With DFT (PBE), we obtain for a two-dimensional crystal of Ga2TeSe an average nearest-neighbour interatomic distance of 2.536 Å, a separation of the outermost nuclei along the surface normal of 4.900 Å, a length of lattice vector a of 3.983 Å and a Ga-site bond length averaged over the 4 nearest neighbours of 2.570 Å.